Calculated properties

1. weberite-type Y3TaO7 (C2221), +3% biaxial strain in the (001) plane, other dimensions held: MACE-MPA-0 (machine-learned potential) elastic strain energy 20.28 meV per atom, mean in-plane normal stress in the tension-positive convention 7.420 GPa